With HISS, we obtain for tetragonal LaPt$_{2}$Zn$_{2}$(100) surface in I4/mmm, no. 139 (6.0 Å film) (remark: doubtful) a density of states within about 0.2 eV of the Fermi level of 0.242 states/eV per atom.

With DFT-r2SCAN, we obtain for trigonal RbCaVCl$_{6}$ in P312, no. 149 a lattice constant a of 6.728 Å, a lattice constant c of 7.131 Å, a density of 2.312 g/cm³, a mean distance to the nearest neighbour of 2.534 Å and a mean distance from Cl to its nearest neighbour of 2.399 Å.

Calculations on orthorhombic CsVSe$_{3}$ in C222$_{1}$, no. 20 with vdW-DF3-opt2 yield a calculated gap between filled and empty levels of 0.000 eV.

Calculations on Na2Li2IrO4 in C2/m with DFT-r2SCAN yield an energy of formation of -1.56 eV per atom.

With DFT-PBEsol, we obtain for tetragonal Al$_{2}$S$_{2}$Te in I4$_{1}$md, no. 109 a bulk modulus of 28 GPa.

With MACE-MPA-0 (machine-learned potential), we obtain for hexagonal HfAuAl in P-62m, no. 189 a shear modulus (Hill average) of 52.08 GPa, a Young's modulus (Hill average) of 140.2 GPa, an elastic constant C11 of 201.9 GPa, an elastic constant C12 of 104.4 GPa, an elastic constant C13 of 137.8 GPa and an elastic constant C33 of 218.4 GPa.

Calculations on monoclinic yttrium pentaphosphide (YP$_{5}$) in P2$_{1}$/m, no. 11 with PET-OMat-S+D3(BJ) (machine-learned potential) yield a volume of 19.4 Å³ per atom.

Calculations on the (110) surface of Mg3Au2In in P4/mmm (9.4 Å film) with DFT-PBEsol yield a work function of 4.09 eV.

With TASK, we obtain for monoclinic SrMg$_{6}$La$_{5}$ in C2/m, no. 12 a density of states within about 0.4 eV of the Fermi level of 0.906 states/eV per atom.

With DFT-r2SCAN, we obtain for the (101) surface of MgPd5Al4 in P4/mmm (8.9 Å film) a density of states within about 0.2 eV of the Fermi level of 0.368 states/eV per atom.

With DFT-r2SCAN, we obtain for the point defect $\mathrm{V_{Al}}$[0] (site 2 of 2) in monoclinic Ga$_{6}$Al$_{2}$NP$_{7}$ in Cm, no. 8 (48-atom cell, from the pure elements) a defect formation energy of 5.16 eV.

With optB86b-vdW, we obtain for the (10-10) surface of Y3NiZn2Al3 in P-62m (6.0 Å film) (remark: doubtful: it includes the strain energy of another functional's geometry) a surface energy of 1.50 J/m².